Simulation summary

Sb_S in MnS (R3̄m) (sublattice concentration 1/14) was studied in GGA-PBE, where its lattice constant a equals 3.668 Å, its lattice constant c equals 8.849 Å, its mean distance from the doped site to its 6 nearest neighbours equals 2.750 Å and its change in volume per atom equals 1.829 %.
Within PET-OMat-S (machine-learned potential), the (100) facet of VMoCo₂Si₂ (Pmn2₁) (3.5 Å thick film) is found to have a surface energy of 2.60 J/m2.